| Compound | System | Functional | Remark | Result |
|---|---|---|---|---|
| bare TiN(100) | reaction Ru(acac)2(CO)2 → Ru(acac)(CO)2* + acac* (Ru(acac)2(CO)2 = bis(acetylacetonato)dicarbonylruthenium), 1.78 nm² cell, gas at 10 Pa | transition-state theory on r²SCAN+rVV10 | this method missed its lab check on sticking probabilities; from a constrained structure, not a true saddle; the adsorbed molecule has a nearly broken bond; with estimated vibrations | log10 of the prefactor of the reaction from the adsorbed state in s⁻¹ (250 °C) 10.8; log10 of the rate constant of the reaction from the adsorbed state in s⁻¹ (250 °C) -25.5 |
| amorphous HfO2 with 6.7 OH per nm² | reaction O-[C3H9Si]* + Y(MeCp)3 → O-Y(MeCp)2* + [C3H9Si]MeCp (Y(MeCp)3 = tris(methylcyclopentadienyl)yttrium) at a full inhibitor layer of (dimethylamino)trimethylsilane (bound by SiMe3(NMe2) + H* → SiC3H9* + C2H7N; 2.5 per nm²), 1.19 nm² cell | r²SCAN+rVV10 | not checked against measurements; from a constrained structure, not a true saddle; one patch of a glass that a learned potential made | transition-state energy (relative to the separated reactants) 2.99 eV; activation barrier (from the adsorbed state) 3.89 eV |
| clean Cu(111) | reaction CoCp(CO)2 → Co(C5H5)(CO)* + CO* (CoCp(CO)2 = dicarbonyl(cyclopentadienyl)cobalt) at a full inhibitor layer of butanethiol (bound by BuSH → C4H9S* + ½ H2; 6.1 per nm²), less one molecule per cell,, cell footprint 1.48 nm², gas pressure set to 10 Pa | transition-state theory on r²SCAN+rVV10 | not checked against measurements; the top may be a constrained point on the way into the layer; with estimated vibrations | log10 of the prefactor of the reaction from the adsorbed state in s⁻¹ (250 °C) 12.6; log10 of the rate constant of the reaction from the adsorbed state in s⁻¹ (250 °C) -0.6 |
| Ru(0001) surface with a full monolayer of hydrogen adsorbed at fcc sites | reaction Ru(dmbd)(CO)3 → Ru(dmbd)(CO)2* + CO* (Ru(dmbd)(CO)3 = tricarbonyl(2,3-dimethylbutadiene)ruthenium), in-plane cell area 1.01 nm² | RPBE//r²SCAN+rVV10 | not checked against measurements | reaction energy (from the separated reactants to the adsorbed products) 1.65 eV |
| methyl-functionalized amorphous SiO₂ (model of SiOCH) with 2.8 Si-CH₃/nm² and 1.4 OH/nm² | reaction O-[C3H9Si]* + Co(iPr-amd)2 → O-Co(iPr-amd)* + [C3H9Si]iPr-amd (Co(iPr-amd)2 = bis(N,N'-diisopropylacetamidinato)cobalt) at a full inhibitor layer of (dimethylamino)trimethylsilane (bound by SiMe3(NMe2) + H* → SiC3H9* + C2H7N; 0.7 per nm²), cell footprint 1.45 nm², gas pressure set to 10 Pa | transition-state theory on rev-vdW-DF2//r²SCAN+rVV10 | not checked against measurements; one patch of a glass that a learned potential made; the slab may have a lower form; with estimated vibrations | log10 of the net rate per site in s⁻¹, ignoring competing reactions (150 °C) -25.5; log10 of the net rate per site in s⁻¹, ignoring competing reactions (250 °C) -21.5; log10 of the net rate per site in s⁻¹, ignoring competing reactions (350 °C) -18.8 |
| clean W(110) | reaction MoO2Br2 → MoO2Br* + Br*, cell footprint 1.13 nm², gas pressure set to 10 Pa | transition-state theory on optB88-vdW//r²SCAN+rVV10 | r2SCAN+rVV10 missed its lab check on sticking probabilities; a higher saddle may lie on the way; a lower, reacted state exists; the saddle may be that of another motion | log10 of the rate constant of the reaction from the adsorbed state in s⁻¹ (250 °C) 12.5; log10 of the reverse rate constant in s⁻¹ (250 °C) 11.5; log10 of the forward rate per site in s⁻¹, ignoring the reverse reaction (250 °C) 4.1 |